Computed values

We ran N12 on TiTaMoCo [F$\bar{4}$3m, cubic] (remark: doubtful) and found that its electronic density of states near the Fermi level (within about 0.2 eV) is 0.595 states/eV per atom.
When a 2D form of Hf$_3$TaS$_2$Se$_6$ [P2/m, monoclinic] (2 layers) is calculated with rVV10 (remark: doubtful), the electronic density of states near the Fermi level (within about 0.2 eV) is 0.389 states/eV per atom.
We ran LDA on Ru$_4$Ni [Immm, orthorhombic] and found that its electronic density of states near the Fermi level (within about 0.2 eV) is 0.977 states/eV per atom.
We ran HSEsol on the (010) surface of Ca3YHf2As6 [C2/m] (5.9 Å film) and found that its electronic density of states near the Fermi level (within about 0.2 eV) is 0.285 states/eV per atom.
We ran PBEsol on MoRhCo$_2$ [P3m1, trigonal] and found that its electronic density of states near the Fermi level (within about 0.2 eV) is 1.145 states/eV per atom, its average Fermi velocity is 3.106 10⁵ m/s, its spin polarization P close to the Fermi level is -18.86 %, its Voigt–Reuss–Hill shear modulus is 98.83 GPa, its Young's modulus (Voigt–Reuss–Hill average) is 259.4 GPa and its second-order elastic constant C$_{11}$ is 359.7 GPa.
When the (001) facet of ordered NiGe$_{0.5}$Si$_{0.5}$ [P2$_1$/m, monoclinic] (5.7 Å film) is calculated with PBEsol, the electronic density of states near the Fermi level (within about 0.2 eV) is 0.558 states/eV per atom.
We ran r2SCAN on the (11$\bar{2}$0) facet of CrTi$_2$MoN$_4$ [P3m1, trigonal] (4.2 Å film) (remark: doubtful: the average over energy may be far from the value at the Fermi level itself, and can even change the other way) and found that its electronic density of states near the Fermi level (within about 0.2 eV) is 0.637 states/eV per atom.
When a (010)-oriented slab of MgPdF$_4$ (about 13 Å thick ({110} on the underlying tetragonal axes), with Cl for the outermost F) is calculated with HSE06, the electronic density of states near the Fermi level (within about 0.2 eV) is 0.248 states/eV per atom.
When the (10$\bar{1}$0) facet of Pd$_7$Cu$_4$Ga [P$\bar{3}$m1, trigonal] (3.7 Å film) is calculated with GAM, the electronic density of states near the Fermi level (within about 0.2 eV) is 0.492 states/eV per atom.
When Nb (niobium metal) [Cccm, orthorhombic] is calculated with HSE06, the electronic density of states near the Fermi level (within about 0.2 eV) is 0.771 states/eV per atom.
When the (001) facet of Ca$_2$FeN$_2$ [C2/m, monoclinic] (16.9 Å film) is calculated with PBEsol (remark: not the ground state), the electronic density of states near the Fermi level (within about 0.2 eV) is 0.278 states/eV per atom, the spin polarization P close to the Fermi level is 2.98 % and the largest atomic spin magnetic moment is 1.581 Bohr magnetons.
When the (110) facet of Hf$_4$CuZn$_3$ [P4/mmm, tetragonal] (9.1 Å film) is calculated with PBEsol, the electronic density of states near the Fermi level (within about 0.2 eV) is 1.026 states/eV per atom.